| crystal | case | functional | remark | result |
|---|---|---|---|---|
| pristine (-111) facet of m-HfO2 | C atom (bonded to H, C and S; one of 2 alike) of intact adsorbed thiophene, surface concentration Γ = 0.76 nm⁻² | PBEsol ΔSCF on r2SCAN+rVV10 geometries | not checked against measurements | core-level C 1s binding-energy shift (relative to C bonded to H, C and S in gaseous thiophene) -0.41 eV |
| OH-terminated amorphous SiO2 (4.1 OH nm⁻²) | C atom (in a molecule with no bond to the surface; bonded to H, 2 C and Ru; C-C 1.42 Å, C-Ru 2.22 Å; one of 6 alike) of intact adsorbed (benzene)(1,3-cyclohexadiene)ruthenium, surface concentration Γ = 0.69 nm⁻² | r2SCAN ΔSCF on r2SCAN+rVV10 geometries | not checked against measurements; one small patch, and a learned potential made the glass; the surface is metastable, as it has a lower form | core-level C 1s binding-energy shift (relative to C bonded to H, 2 C and Ru in gaseous Ru(C6H6)(chd), a mean over 6 such atoms) -0.18 eV; initial-state part of the C 1s shift (relative to C bonded to H, 2 C and Ru in gaseous Ru(C6H6)(chd), a mean over 6 such atoms) 0.55 eV; final-state (screening) part of the C 1s shift (relative to C bonded to H, 2 C and Ru in gaseous Ru(C6H6)(chd), a mean over 6 such atoms) -0.73 eV |
| non-crystalline Si3N4 functionalized with NH2 at 4.3 groups/nm² and NH at 4.3 groups/nm² | C atom (in a molecule with no bond to the surface; bonded to 2 O and C) of intact adsorbed acetic acid, surface concentration Γ = 0.86 nm⁻² | r2SCAN ΔSCF on r2SCAN+rVV10 geometries | not checked against measurements; one small patch, and a learned potential made the glass; the surface is metastable, as it has a lower form; less sure, as electrons probably drifted into a level that the hole pulls down | C 1s XPS chemical shift referenced to the C atom bonded to C and 2 O in the free AcOH molecule -2.29 eV; core-hole screening contribution to the C 1s binding energy shift with respect to C bound to 2 O and another C in gaseous AcOH -1.55 eV |
| hydroxylated α-Al2O3(0001) surface with 15.3 bridging OH groups per nm² | C atom (in a molecule with no bond to the surface; bonded to 3 F and C; one of 2 alike) of intact adsorbed hexafluoroacetylacetone (enol), surface concentration Γ = 0.73 nm⁻² | HSE06 ΔSCF on r2SCAN+rVV10 geometries | not checked against measurements; at best metastable, as a reacted form is lower; less sure, as electrons probably drifted into a level that the hole pulls down | core-level C 1s binding-energy shift relative to C bonded to 3 F and C in gaseous Hhfac, a mean over 2 such atoms -1.16 eV |